{"formula": "H_O in a-SnZnO (Sn:Zn = 1:1)", "case": "average over sites", "xc": "HSE06 (relaxed in HSE06)", "remark": "a learned potential made the glass; not checked against measurements; the RPA puts such levels lower in energy; some of its traps are shallow in r2SCAN, and may ionise in a larger cell", "(+/-) CTL below the CBM [eV]": -0.48, "Ec − E(+1/-1), both charge states taken after any downhill hop [eV]": -0.73}
{"formula": "oxygen interstitial (O_i) in amorphous Ga-Zn oxide with Ga:Zn = 1:2", "case": "site that relaxes to a peroxide ion in charge state 0, with one O bonded to two Ga at 1.94 and 1.94 Å and the second O to two Zn at 2.05 and 2.06 Å", "xc": "DD-PBE0", "remark": "a learned potential made the glass; not checked against measurements, and a related check on crystals missed; a single hole may be bound too weakly; one site in one model", "(0/-) CTL below the CBM [eV]": 1.73, "(0/-) CTL above the VBM [eV]": 2.28}
{"formula": "interstitial O in amorphous InGaZnO4 (cooled at 3 K/ps)", "case": "at a site where it rests at charge 0 as a peroxide ion, with O bonded to In at 2.19 Å, In at 2.22 Å, Zn at 2.26 Å, and O bonded to Ga at 2.10 Å, Zn at 2.11 Å", "xc": "DFT (r2SCAN)", "remark": "a learned potential made the glass; not checked against measurements, and a related check on crystals missed; a single hole may be bound too weakly; one site in one model", "(0/-) CTL below the CBM [eV]": 0.92, "(0/-) CTL above the VBM [eV]": 0.64}
{"formula": "interstitial H in amorphous In2O3 (in cells of 150 atoms)", "case": "mean over samples", "xc": "DFT (r2SCAN)", "remark": "a learned potential made the glass; not checked against measurements; the RPA puts such levels lower in energy", "level depth EC − ε(+1/-1) with each charge at its own most stable site (charge -1 limited to the hydride form) [eV]": -1.61}
{"formula": "interstitial H in amorphous In-Ge oxide (In:Ge = 5:1)", "case": "155-atom sample no. 5", "xc": "HSE06 (relaxed in HSE06)", "remark": "a learned potential made the glass; not checked against measurements; the RPA puts such levels lower in energy", "level depth EC − ε(+1/-1) with each charge at its own most stable site (charge -1 limited to the hydride form) [eV]": -1.13, "energy of the conduction band minimum relative to the (+1/-1) transition level, between each charge state's most favourable site [eV]": -0.61}
{"formula": "V_O containing one H in a-SnO2", "case": "averaged over 3 sites, each with 2 Sn neighbours", "xc": "hybrid DFT (HSE06)", "remark": "a learned potential made the glass; not checked against measurements; the RPA puts such levels lower in energy; some of its traps are shallow in r2SCAN, and may ionise in a larger cell; at some sites another trap is over 1 eV lower", "(+/-) CTL below the CBM [eV]": -0.74}
{"formula": "oxygen interstitial (O_i) in amorphous Ga-Zn oxide with Ga:Zn = 1:5", "case": "where at net charge 0 the defect is a peroxide dumbbell, its two O ends bound to Zn at 2.02/2.03/2.10 Å and 1.96/2.16 Å respectively", "xc": "DD-PBE0", "remark": "a learned potential made the glass; not checked against measurements, and a related check on crystals missed; a single hole may be bound too weakly; one site in one model; includes a lasting rearrangement of the glass", "(0/-) CTL below the CBM [eV]": 0.99, "(0/-) CTL above the VBM [eV]": 2.55}
{"formula": "oxygen interstitial (O_i) in amorphous Ga-Zn oxide with Ga:Zn = 1:1", "case": "site that relaxes to a peroxide ion in charge state 0, with one O bonded to two Ga at 1.92 and 1.93 Å and the second O to two Zn at 2.04 and 2.13 Å", "xc": "DFT (r2SCAN)", "remark": "a learned potential made the glass; not checked against measurements, and a related check on crystals missed; a single hole may be bound too weakly; one site in one model; may include the glass's own relaxation; a lower form of another sort isn't counted", "(0/-) CTL below the CBM [eV]": 0.94, "(0/-) CTL above the VBM [eV]": 0.67}
{"formula": "α-diarsenic tritelluride", "case": "point defect Mg_i", "xc": "hybrid DFT (HSE06)", "remark": "a lower state may be missing; the guest may have taken a host atom's site; spin-orbit coupling matters here, and is left out; this method missed its lab check", "(2+/0) CTL below the CBM [eV]": 0.06}
{"formula": "oxygen interstitial (O_i) in a-In-Ga-Zn-O with In:Ga:Zn = 3:1:2", "case": "site hosting a peroxo group at defect charge 0, one O having Zn and In neighbors at 1.93 and 2.44 Å respectively, its partner three In at 2.27, 2.31 and 2.32 Å", "xc": "DFT (r2SCAN)", "remark": "a learned potential made the glass; not checked against measurements, and a related check on crystals missed; the RPA puts such levels lower in energy; one site in one model; includes a lasting rearrangement of the glass", "(0/2-) CTL below the CBM [eV]": 0.89}
{"formula": "hydrogen interstitial (H_i) in amorphous In-Hf oxide with In:Hf = 5:1", "case": "independent structural model 2 with 155 atoms", "xc": "DFT (r2SCAN)", "remark": "a learned potential made the glass; not checked against measurements; the RPA puts such levels lower in energy; the trap may ionise in a larger cell", "energy of the conduction band minimum relative to the (+1/-1) transition level, between each charge state's most favourable site [eV]": -0.90}